Calculations on ZrSi5N8 (R-3m) with DFT-LDA (remark: doubtful: it includes the strain energy of another functional's geometry) yield a formation energy of -1.19 eV per atom.